- Pb2VO4 (space group #139): rMS-RPBEl net magnetic moment μ 0.14 μB per atom
- PdSnTe (space group #216): PBEsol density 8.197 g cm⁻³, avg. NN distance rNN 2.852 Å, unit cell dimension a 6.587 Å, ⟨dNN⟩ (Sn site, 4-fold coordination) 2.852 Å
- HfTiO4 (space group #109), uniaxial strain ∥ [001]: +3.6%: rev-vdW-DF2 strain-induced change in total energy 16.42 meV per atom, stress along the uniaxial loading direction (positive for tension) 12.54 GPa
- Lu2HfN3 (space group #164): HSE06 atomic volume 12.7 A^3/atom
- Sr2RuRhGe2 (space group #115): PBEsol stiffness matrix element C33 34.92 GPa, stiffness matrix element C44 29.18 GPa, orientationally averaged unscreened plasma frequency 3.011 eV, bare in-plane plasma frequency ωp,ab 2.865 eV, Drude plasma energy ħω_p along the c axis 3.284 eV, (ρλ)_avg over directions 20.77 10⁻¹⁶ Ω m²
- MnRu (space group #123): PBEsol+SOC net magnetic moment μ 0.00 μB per atom
- LaFClI (space group #160): r2SCAN+D3(BJ) E_form -3.15 eV/atom
- In3Ga4P4As3 (space group #160): PET-MAD-S 1.6 (machine-learned potential) stiffness matrix element C44 31.61 GPa, Poisson's ratio (Hill) 0.271, Vickers hardness (empirical model) 5.379 GPa
- Zn3Ga (space group #2): HISS theoretical band gap Eg 0.00 eV
- InGa2AlO6 (space group #148): HSEsol theoretical min. direct gap 4.534 eV
- NbWO4 (space group #6): vdW-DF2 atomic volume 12.9 A^3/atom
- Cs3PS3 (space group #160): LDA (remark: doubtful: it includes the strain energy of another functional's geometry) E_form -1.06 eV/atom